DFT results

* gas-phase reaction Ta(OMe)5 + H2 → TaH(OMe)4 + MeOH: ωB97M-V//PBE0-D3(BJ) (remark: not checked against measurements; the saddle lies below the separated products) enthalpy of activation at 298 K (one step, relative to separated reactants) 110.5 kJ mol⁻¹, Δ‡G (one step, 298 K, 1 bar, from separated reactants) 148 kJ mol⁻¹, Δ‡G (one step, 500 K, 1 bar, from separated reactants) 174 kJ mol⁻¹, Δ‡G (one step, 700 K, 1 bar, from separated reactants) 202 kJ mol⁻¹
* gas-phase AlH(CH$_{3}$)$_{2}$ + NH$_{2}$ → AlH(CH$_{2}$)(CH$_{3}$) + NH$_{3}$ abstraction transition state, on the doublet surface: ωB97X-D3(BJ) breaking C–H bond length 1.35 Å, Mayer bond order for the C-H bond being cleaved 0.52, forming N–H bond length 1.41 Å, Mayer bond index for the forming N-H bond 0.35
* TiN(001)/a-ZrO$_{2}$/TiN(001) stack, Zr atom (bonded to 7 O at 2.06 to 2.43 Å and 1 N at 2.82 Å; 2.9 Å into the amorphous ZrO2 from the electrode's outer plane) in a stack: PBEsol ΔSCF on r2SCAN geometries (remark: atoms' shifts narrowly missed their lab check; one small model of the interface; the stack has a lower, rebuilt form; a final state screened by an electron from the metal, up to 1 eV under the poorly screened one; the oxide's binding energies are probably too high) Zr 3d binding energy relative to gas-phase ZrF$_{4}$ (solid referenced to the Fermi level, gas to the vacuum level) -8.42 eV
* β-Si$_{3}$N$_{4}$ (0001) with surface densities of 6.0 nm⁻² for NH$_{2}$ and 6.0 nm⁻² for NH, N atom (in Cl4H5HfN3Ta; bonded to 2 H, Ta and Hf) of the adsorbed product of the step Hf-N-H* + TaCl5 → Hf-N-TaCl4* + HCl (earlier: HfCl4 binds at N-H and loses Cl as HCl, then NH3 replaces the grafted group's Cl with NH2, releasing HCl (three times)), surface coverage 0.67 nm⁻²: PBEsol ΔSCF on r2SCAN+rVV10 geometries (remark: its lab check passed, but had no case like this; the product may have lower forms) N 1s core ionization energy (relative to the vacuum level of the surface with no adsorbate, calibrated using one experimental peak) 401.73 eV, binding energy offset of the nitrogen 1s photoemission peak from the substrate's own peak 1.18 eV
* O at an interstitial site in amorphous In-Ga-Zn oxide (In:Ga:Zn = 1:2:1 at. ratio): HSE06 (remark: a learned potential made the glass; not checked against measurements, and a related check on crystals missed) transition energy E(0/-2), standard deviation over sites 0.22 eV, site-to-site standard deviation of the charge transition level ε(0/-2) relative to the VBM 0.27 eV
* gas-phase ion-pair formation e⁻ + Rh(C5Me5)(CO) → Rh(C5Me5)⁻ + CO⁺ + e⁻: r2SCAN-D4//ωB97X-D3(BJ) (remark: not checked against measurements; a ground state's spin is unsure) thermochemical threshold E$_{th}$(0 K) 15.58 eV
* p(2×2) buckled-dimer model of the bare Si$_{0.5}$Ge$_{0.5}$(100) surface, one impact of a neutral 25 eV Ar atom, incident along the normal, aimed at a point 0.1 Å from the highest atom, which is Ge, on a line that passes 0.09 Å from Ge at the top and 1.84 Å from Ge 1.7 Å below the top, slab at 0 K, depths below the host's highest atom, negative above it: r2SCAN molecular dynamics (remark: one trajectory, not a mean) distance from the projectile to the nearest atom at 54.6 fs 3.90 Å
* amorphous indium gallium oxide with an atomic In:Ga ratio of 1:2, Ga atom (bonded to 6 O at 1.90 to 2.33 Å), sample 2, generated by quenching, no defect introduced: r2SCAN with semicore states (remark: such values missed their lab check; a learned potential made the glass) gallium-71 quadrupolar coupling C_Q 32.7 MHz
* the gas-phase dissociative electron attachment e⁻ + GeHF3 → GeHF2⁻ + F: ωB97M-V//ωB97X-D3(BJ) (remark: not checked against measurements) thermochemical threshold E$_{th}$(0 K) 2.74 eV
* bare GaN(10-10), etch step (*Cl)2(*N)GaCl → the surface without it + GaCl3(g) (GaCl3 leaving; once the site has reacted with 3 Cl2), 0.99 nm² cell: rev-vdW-DF2//r2SCAN+rVV10 (remark: not checked against measurements; it's only for a move to another site; the saddle may be that of another motion) activation energy barrier 0.78 eV, activation barrier in the backward direction from an intermediate 1.69 eV, overall barrier height (greatest energy of any state above any preceding one, desorption steps included) 2.72 eV
* hydrogen-terminated silicon (111) with one hydrogen atom on every surface atom, band of the Si-H stretch of SiH bonded to three Si (the higher in wavenumber of 2 such; 2 modes per cell) at the reacting site after the step Si-H* + Hf(NEtMe)4 → Si-Hf(NEtMe)3* + HNEtMe, 1.2 nm² per periodic cell: r2SCAN+rVV10 (remark: the product may have lower forms) intensity-weighted band center in the harmonic approximation 2189 cm⁻¹, anharmonic vibrational frequency in the Morse approximation 2116 cm⁻¹, ω$_{harm}$ (D in place of H) 1573 cm⁻¹
* decomposition of adsorbed Si(CH$_{3}$)(CHCH$_{2}$) to adsorbed SiCHCH$_{2}$ and adsorbed CH$_{3}$ on Al-terminated θ-CuAl$_{2}$(001): rev-vdW-DF2 (remark: not checked against measurements) reaction energy relative to isolated adsorbed species, without coadsorbate interactions 0.46 eV
* the gas-phase dissociative electron attachment e⁻ + GeMe2(OMe)2 → GeMe2(OMe)⁻ + OCH3: ωB97M-V//ωB97X-D3(BJ) (remark: not checked against measurements) thermochemical threshold E$_{th}$(0 K) 2.44 eV
* gas-phase dissociation In(CH2Ph)Cl2⁺ → InCl2⁺ + CH2Ph: ωB97M-V//ωB97X-D3(BJ) (remark: not checked against measurements) 0 K dissociation energy 2.02 eV
* AlN(0001) with NH$_{2}$ on three of every four top Al atoms and NH$_{3}$ on the fourth, with adsorbed SiHCl$_{3}$, non-dissociative adsorption, θ = 1.00 nm⁻²: ωB97M-V//r2SCAN+rVV10 (remark: not checked against measurements; the slab has an unscreened polarization field) E$_{ads}$ (negative for stable adsorption) -0.43 eV
* polar orthorhombic (Pca21) ZrO2 with La on 3.12% of the cation sites, Ga on 3.12% of the cation sites and compensating vacancies on 1.56% of the O sites, stress-free, one quasi-random Zr30LaGaO63 cell, uniform polarization reversal with the polar and spacer layers swapping roles: r2SCAN (remark: not checked against measurements) polarization reversal barrier 29.4 meV per formula unit, energy of the switched state relative to the initial state, with the dopant sites unchanged 14.7 meV per formula unit, ½ΔP on switching, c-axis component 45.2 μC/cm2